DFT results

a-SiO₂ with 4.1 OH/nm², etch step (*O)2SiF2 + HF(g) → (*O)SiF3 + *OH (HF breaking the Si-O back bond), initial first coordination shell of one Si: F at 1.58, 1.58 Å and O at 1.59, 1.61 Å, in-plane cell area 1.45 nm²
functional: rev-vdW-DF2//r2SCAN+rVV10
remark: not checked against measurements; one patch of a glass that a learned potential made; one site of one small amorphous model; the surface is metastable, as it has a lower form
reactant adsorption energy before reaction (negative means binding): -0.27 eV
energy of the product relative to the separated reactants: -0.25 eV
energy of reaction at the most stable site found, referenced to the separated reactants: -0.55 eV

a-InGaZnO₄ at a low density of 5.53 g/cm³, O atom (bonded to 4 In at 2.13 to 2.34 Å), pristine, quenched model 8
functional: HSE06 on r2SCAN geometries
remark: such values missed their lab check; a learned potential made the glass
C_Q (e²qQ/h) of ¹⁷O: 3.47 MHz

bare monoclinic HfO₂(001) substrate, ordered monolayer of the thiol C12H26S (R-SH → RS* + H*, R = dodecyl, H* on a surface anion), 2.53 molecules per square nanometre, with 2 in the computational cell
functional: rev-vdW-DF2
remark: not checked against measurements; includes a rearrangement of the surface
grafting energy per molecule from the vapour onto the ungrafted surface (favourable when negative): -2.47 eV
grafting energy per unit area from the vapour onto the ungrafted surface (negative = favourable): -6.2 eV/nm²

bare Mo(110), benzoic acid adsorbed, 1.12 nm² cell
functional: r2SCAN+rVV10
adsorption energy of the intact molecule, negative when bound: -4.24 eV

isolated system of one neutral neon atom and one neutral hafnium atom, energetically most favorable electronic state identified
functional: scalar-relativistic r2SCAN
highest occupied molecular orbital energy at a separation of 2 Å: -3.24 eV
highest occupied molecular orbital energy at a separation of 2.2 Å: -3.33 eV
highest occupied molecular orbital energy at a separation of 2.4 Å: -3.52 eV
highest occupied molecular orbital energy at a separation of 2.6 Å: -3.58 eV
highest occupied molecular orbital energy at a separation of 2.8 Å: -3.61 eV
highest occupied molecular orbital energy at a separation of 3 Å: -3.68 eV

bare Ru(0001), reaction [C2F3O2]* + Hf(NMe2)4 → NMe2* + [C2F3O2]Hf(NMe2)3* (Hf(NMe2)4 = tetrakis(dimethylamido)hafnium) at a full inhibitor layer of CF3COOH (bound by CF3COOH → C2O2F3* + ½ H2; 6.3 per nm²), 1.57 nm² cell
functional: optB88-vdW//r2SCAN+rVV10
remark: not checked against measurements; from a constrained structure, not a true saddle; its electronic state is in doubt
transition-state level, with the zero of energy at the separated reactants: 5.25 eV

Mo₂C (dimolybdenum carbide) [Pbcn], cobalt at the molybdenum position (Co(Mo))
functional: DFT-r2SCAN
remark: not checked against measurements
Co impurity formation energy, referenced to bulk Co and bulk Mo: 1.25 eV

electron-attachment-induced cleavage of vapor-phase MnOCl₂ into neutral MnCl₂ and the atomic oxygen anion
functional: r2SCAN-D4//ωB97X-D3(BJ)
remark: not checked against measurements
thermochemical threshold E_th(0 K): 1.80 eV

CH₃C(CH)OH* → CH₃C(C)OH* + H* on Rh(111)
functional: harmonic transition-state theory on r2SCAN+rVV10//rev-vdW-DF2
remark: the same calculation in rev-vdW-DF2 missed its lab check on barriers; the slab's lower magnetic state isn't used
log10 of the forward rate coefficient in s⁻¹ at 200 °C: 12.5
log10 of the forward rate coefficient in s⁻¹ at 300 °C: 12.8
log10 of the forward rate coefficient in s⁻¹ at 400 °C: 12.9
log₁₀(k_−1/s⁻¹), reverse step, per site with θ = 1 for each reacting adsorbate, T = 300 °C: 6.9

gas-phase reaction InMe2(iPr) → InMe2 + iPr
functional: a collision-limit estimate on CCSD(T)//PBE0-D3(BJ)
remark: not checked against measurements
log10 of the upper limit to the high-pressure-limit rate constant (s⁻¹) at 200 °C: -6.4
log10 of the upper limit to the high-pressure-limit rate constant (s⁻¹) at 300 °C: -2.0
log10 of the upper limit to the high-pressure-limit rate constant (s⁻¹) at 400 °C: 1.1